DFT results

Formula, Symmetry, Theory, Result
CaSnZnCdO4, "Pm, #6", HSE, average distance d_avg from Zn to the 4 nearest atoms 1.993 Å; average distance d_avg from Cd to the 4 nearest atoms 2.296 Å
MgZnHg2STe3, Pm, GGA-PBEsol, average distance d_avg from Zn to the 4 nearest atoms 2.587 Å; average distance d_avg from Hg to the 4 nearest atoms 2.756 Å
ZnCd4S4Se, P1, HSE, average distance d_avg from Zn to the 4 nearest atoms 2.390 Å
Cu4ZnHgSn2Se4Te4, Amm2, r²SCAN, average distance d_avg from Zn to the 4 nearest atoms 2.597 Å
MgZnSe2, Cm, GGA-PBEsol, average distance d_avg from Zn to the 4 nearest atoms 2.455 Å
Na2Li2MgZnTe4, "Cm, #8", HSE, average distance d_avg from Zn to the 4 nearest atoms 2.733 Å; average distance d_avg from Mg to the 4 nearest atoms 2.814 Å
Ag4ZnCdGe2Se6Te2, Pm, r²SCAN, average distance d_avg from Zn to the 4 nearest atoms 2.554 Å; average distance d_avg from Cd to the 4 nearest atoms 2.709 Å
Mg3ZnS2Se2, "Pm, #6", GGA-PBEsol, average distance d_avg from Zn to the 4 nearest atoms 2.385 Å; average distance d_avg from Mg to the 4 nearest atoms 2.509 Å